Computed values

Compound & Space group & Case & Method & Result \\
\hline
HfZr$_3$S$_3$Se$_5$ & Cm, monoclinic & under an applied pressure of 4 GPa & r²SCAN+D3(BJ) & maximum first-shell Zr–neighbour separation r$_{max}$ 2.669 angstrom; volumetric strain -8.747 % \\
zirconium pentatelluride & Cmcm, orthorhombic & +1.5% axial strain in the [001] direction & r²SCAN+D3(BJ) & maximum first-shell Zr–neighbour separation r$_{max}$ 3.000 angstrom; mean transverse normal strain -0.252 % \\
BaAl$_2$ZrO$_6$ & P2$_1$/c, monoclinic & -1.2% equibiaxial strain in (001) & r2SCAN & maximum first-shell Zr–neighbour separation r$_{max}$ 2.304 angstrom; lattice strain perpendicular to the (001) planes 1.182 % \\
Hf$_2$Zr$_2$Se$_7$Te & Cm, monoclinic & +1% axial strain in the [001] direction & r²SCAN+D3(BJ) & maximum first-shell Zr–neighbour separation r$_{max}$ 2.895 angstrom; mean transverse normal strain -0.188 % \\
PbZrO3 & Pbam & +1% biaxial strain in the (001) plane & HSE06 & maximum first-shell Zr–neighbour separation r$_{max}$ 2.266 angstrom; lattice strain perpendicular to the (001) planes -0.645 % \\
Zr2NiS4 & Cm & -1.5% uniaxial strain along [010] & r2SCAN & maximum first-shell Zr–neighbour separation r$_{max}$ 2.947 angstrom; mean transverse normal strain 0.358 % \\
Zr$_4$Ti$_4$CuAg$_3$ & Cm, monoclinic & -1.5% equibiaxial strain in (010) & r2SCAN & maximum first-shell Zr–neighbour separation r$_{max}$ 3.154 angstrom; lattice strain perpendicular to the (010) planes 1.706 % \\
MgZrPt$_4$Ga$_2$ & Amm2, orthorhombic & +3% equibiaxial strain in (001) & r2SCAN & maximum first-shell Zr–neighbour separation r$_{max}$ 2.944 angstrom; lattice strain perpendicular to the (001) planes -3.663 % \\
ZrSPo & Pnma, orthorhombic & +1% axial strain in the [100] direction & r²SCAN+D3(BJ) & maximum first-shell Zr–neighbour separation r$_{max}$ 2.549 angstrom; mean transverse normal strain -0.179 % \\
Zr$_2$CoGe & P2$_1$/m, monoclinic & +0.5% equibiaxial strain in (010) & r2SCAN & maximum first-shell Zr–neighbour separation r$_{max}$ 3.061 angstrom; lattice strain perpendicular to the (010) planes -0.555 % \\
ZrS$_2$I$_2$ & P$\bar{1}$, triclinic & +0.5% equibiaxial strain in (001) & HSE06+D3 & maximum first-shell Zr–neighbour separation r$_{max}$ 3.373 angstrom; lattice strain perpendicular to the (001) planes -0.246 % \\
Hf2ZrSnS8 & P1 & at 0.5 GPa & r²SCAN+D3(BJ) & maximum first-shell Zr–neighbour separation r$_{max}$ 2.624 angstrom; volumetric strain -1.635 % \\
Sc$_2$Zr$_3$Co$_2$ & C2/m, monoclinic & under an applied pressure of 4.5 GPa & r2SCAN & maximum first-shell Zr–neighbour separation r$_{max}$ 2.734 angstrom; volumetric strain -4.265 % \\
Ge$_2$ZrF$_8$ & C2/m, monoclinic & -0.5% axial strain in the [010] direction & r²SCAN+rVV10 & maximum first-shell Zr–neighbour separation r$_{max}$ 2.035 angstrom; mean transverse normal strain 0.091 % \\
ZrTiTe$_4$ & P2/m, monoclinic & +1.2% equibiaxial strain in (100) & r²SCAN+D3(BJ) & maximum first-shell Zr–neighbour separation r$_{max}$ 2.891 angstrom; lattice strain perpendicular to the (100) planes -0.619 % \\
NaLiMgZrSe$_4$ & P2/m, monoclinic & -1% axial strain in the [100] direction & HSE06 & maximum first-shell Zr–neighbour separation r$_{max}$ 2.725 angstrom; mean transverse normal strain 0.231 % \\